tetragonal PdCoFe (P4mm) by r²SCAN -> elastic shear modulus 76 GPa, E-modulus 201 GPa
rhombohedral RuTiO<sub>3</sub> (R-3) by r²SCAN+U+rVV10 -> elastic shear modulus 81 GPa, E-modulus 218 GPa
orthorhombic Au<sub>5</sub>MgSr<sub>3</sub> (Pmmn) by r²SCAN -> elastic shear modulus 17 GPa, E-modulus 47 GPa
monoclinic lithium tetrasilicate (P2<sub>1</sub>/c) by r²SCAN -> elastic shear modulus 40 GPa, E-modulus 99 GPa
tetragonal ordered Hg<sub>0.5</sub>Cd<sub>0.25</sub>Zn<sub>0.25</sub>S (P-4) by r²SCAN -> elastic shear modulus 19 GPa, E-modulus 52 GPa
triclinic Na<sub>7</sub>Be<sub>8</sub>MnSiO<sub>32</sub>As<sub>7</sub> (P1) by r²SCAN -> elastic shear modulus 42 GPa, E-modulus 105 GPa
monoclinic Au<sub>3</sub>Cs<sub>2</sub>Sb<sub>3</sub> (C2) by r²SCAN+rVV10 -> elastic shear modulus 10 GPa, E-modulus 26 GPa
CuAu2NbSe4 (P-42m) by r²SCAN+rVV10 -> elastic shear modulus 20 GPa, E-modulus 51 GPa
CsAsSeS5 (Pmn21) by r²SCAN+rVV10 -> elastic shear modulus 4.4 GPa, E-modulus 11.7 GPa
Ba2CdN2 (I4/mmm) by r²SCAN -> elastic shear modulus 26 GPa, E-modulus 66 GPa
NbPt (P4/nmm) by r²SCAN -> elastic shear modulus 60 GPa, E-modulus 164 GPa
NiZnSb (F-43m) by r²SCAN -> elastic shear modulus 43 GPa, E-modulus 114 GPa
trigonal Zr<sub>16</sub>Mg<sub>7</sub>Sc<sub>8</sub>Ba<sub>2</sub>C<sub>19</sub> (P-3m1) by r²SCAN -> elastic shear modulus 56 GPa, E-modulus 136 GPa
CoFeN2 (I-42d) by r²SCAN -> elastic shear modulus 51 GPa, E-modulus 136 GPa
tetragonal Ga<sub>5</sub>ZnZr<sub>2</sub> (I4/mmm) by r²SCAN -> elastic shear modulus 70 GPa, E-modulus 172 GPa
orthorhombic Pt<sub>4</sub>IrCo<sub>4</sub> (Cmcm) by r²SCAN -> elastic shear modulus 87 GPa, E-modulus 232 GPa
triclinic CuNiZrLu<sub>7</sub>Ge<sub>6</sub> (P-1) by r²SCAN -> elastic shear modulus 57 GPa, E-modulus 143 GPa
tetragonal Mg<sub>3</sub>Si<sub>2</sub> (P4/mbm) by r²SCAN -> elastic shear modulus 39 GPa, E-modulus 96 GPa
hexagonal Bi<sub>2</sub>PtRh<sub>2</sub>Sb (P6<sub>3</sub>/mmc) by r²SCAN+rVV10 -> elastic shear modulus 42 GPa, E-modulus 114 GPa
tetragonal V<sub>2</sub>GaO<sub>4</sub> (I4<sub>1</sub>/amd) by r²SCAN -> elastic shear modulus 76 GPa, E-modulus 203 GPa
orthorhombic Sn<sub>3</sub>Cu<sub>8</sub>Pd (Cmcm) by r²SCAN -> elastic shear modulus 41 GPa, E-modulus 110 GPa
hexagonal yttrium heptatantalate (P-6c2) by r²SCAN -> elastic shear modulus 57 GPa, E-modulus 156 GPa
AcScS3 (Pnma) by r²SCAN+rVV10 -> elastic shear modulus 39 GPa, E-modulus 100 GPa
Mg3CdTe4 (I-42m) by r²SCAN+rVV10 -> elastic shear modulus 13 GPa, E-modulus 36 GPa